First-principles data

Calculations on an O atom (neighbours Zn at 1.94 Å (which has 4 O), Ga at 2.06 Å (5 O), Zn at 2.12 Å (5 O), In at 2.30 Å (5 O); 3.25 Å from the defect) at an O vacancy (charge 0; the missing O was bonded to 3 In and 1 Zn; nearest metals In at 1.8 Å, Zn at 1.8 Å, In at 2.5 Å, In at 3.1 Å and Zn at 3.6 Å) in amorphous phase of In-Ga-Zn-O with 4:2:3 cation stoichiometry with r2SCAN with a full core hole (remark: such values missed their lab check; a learned potential made the glass) yield an O K-edge XAS onset shift vs. the same atom in the defect-free structure of 0.20 eV and a shift in the center of gravity of the O K-edge absorption relative to the same atom without the defect of -0.06 eV. Calculations on an As_N center in wurtzite AlN (charge +3, spin 1/2, about C1 symmetry, nucleus: Al with 4 N at 1.86 to 1.91 Å, 4.96 Å from the atom with the most spin) with r2SCAN on HSE06 geometries yield a ²⁷Al quadrupolar coupling constant of -3.99 MHz and a spin density integrated over the atom's Voronoi cell of 0.008 electrons. Calculations on the reaction PH2(tBu) → PH(tBu)* + H* (opening one of the surface's Si-Si bonds; PH2(tBu) = (tert-butyl)phosphine) on Cl-terminated Si(100)-(2×1), one Cl per surface dimer atom (lateral cell area: 1.18 nm²) with rev-vdW-DF2//r2SCAN+rVV10 (remark: r2SCAN+rVV10 missed its lab check on barriers) yield a reaction barrier from the adsorbed state of 1.34 eV and a transition-state energy relative to the separated reactants of 1.08 eV. With r2SCAN meta-GGA, we obtain for a B_Ga-F_N pair in α-GaN (charge +2, atom: N with 1 B at 1.52 Å and 3 Ga at 2.03 to 2.04 Å, 1.5 Å from the defect) a ground-state partial charge on nitrogen from Bader analysis of -1.82 e and a N Bader charge variation ΔQ with respect to the perfect lattice of -0.21 e.